Simulation summary

When SrPbSe2 (P4/mmm) is calculated with DFT-PBEsol, the cell volume per atom is 29.1 A^3/atom.
When Cs$_2$KRbHg$_2$Te$_2$ (No. 93) is calculated with hybrid DFT (HSE06), the cell volume per atom is 43.1 A^3/atom.
We ran HSE12 on V$_6$RhNi (No. 200) and found that its cell volume per atom is 12.7 A^3/atom.
When V2CuGa (P21/m) is calculated with r2SCAN+rVV10, the cell volume per atom is 13.0 A^3/atom.
We ran DFT (r2SCAN) on Ir$_2$CoZn (No. 160) and found that its cell volume per atom is 13.3 A^3/atom.
We ran PET-MAD-S 1.6 (machine-learned potential) on CdHg$_3$Sn$_2$Si$_2$P$_8$ (No. 5) and found that its cell volume per atom is 23.3 A^3/atom.
When SrSnZnSb2 (Cmc21) is calculated with DFT (LDA), the cell volume per atom is 27.6 A^3/atom.
We ran DFT (r2SCAN) on Sc$_4$HfN$_4$ (No. 166) and found that its cell volume per atom is 12.9 A^3/atom.
We ran HSE06+D3 on Al$_2$SnI$_6$ (No. 146) and found that its cell volume per atom is 43.3 A^3/atom.
We ran PET-OMat-S (machine-learned potential) on RhCo (No. 141) and found that its cell volume per atom is 12.3 A^3/atom.
When TiRu2Ni3Al4 (P4mm) is calculated with DFT-PBEsol, the cell volume per atom is 12.6 A^3/atom.
When Pb$_5$SSe$_2$Te$_2$ (No. 107) is calculated with DFT (r2SCAN), the cell volume per atom is 31.6 A^3/atom.
When Li$_2$BeGeSe$_4$ (No. 82) is calculated with HSE03, the cell volume per atom is 21.6 A^3/atom.
When Nb$_4$VMn$_5$ (No. 123) is calculated with PET-OMat-S (machine-learned potential), the cell volume per atom is 14.0 A^3/atom.
We ran DFT (r2SCAN) on Cu2C2N2SeS (Cm) and found that its cell volume per atom is 18.2 A^3/atom.
We ran rVV10 on CaPb$_2$O$_2$Cl$_2$ (No. 12) and found that its cell volume per atom is 22.9 A^3/atom.
When CsInBr$_3$ (No. 2) is calculated with PET-OMAD-S (machine-learned potential), the cell volume per atom is 41.6 A^3/atom.
We ran rVV10 on Sn$_3$ZnO$_4$ (No. 38) and found that its cell volume per atom is 18.4 A^3/atom.
We ran LAK on TiRu$_4$Si$_2$Ge (No. 47) and found that its cell volume per atom is 13.6 A^3/atom.
We ran MACE-MPA-0 (machine-learned potential) on Zn7S3Te4 (Imm2) and found that its cell volume per atom is 25.5 A^3/atom.
When Hf$_2$RuRh (No. 123) is calculated with MACE-MPA-0 (machine-learned potential), the cell volume per atom is 17.3 A^3/atom.
We ran DFT-PBEsol on Ti$_2$Au$_3$ (No. 139) and found that its cell volume per atom is 16.5 A^3/atom.
We ran DFT (r2SCAN) on Zr$_3$Ti$_5$Co$_2$Ag$_6$ (No. 107) and found that its cell volume per atom is 17.4 A^3/atom.
We ran DFT-PBEsol on GaAl$_2$AsSb$_2$ (No. 119) and found that its cell volume per atom is 26.7 A^3/atom.